DFT results

| crystal | symmetry | case | functional | remark | E_bind (Vac_Hf′ + Hᵢ• → (Vac_Hf–Hᵢ)×, positive if bound) [eV] |
|---|---|---|---|---|---|
| HfO2 | Pca21 | vacancy of Hf next to interstitial H | HSE06 | the host may rearrange around v_Hf–H_i(0); the host may rearrange around v_Hf(-1); v_Hf can rearrange into a lower defect | 1.62 |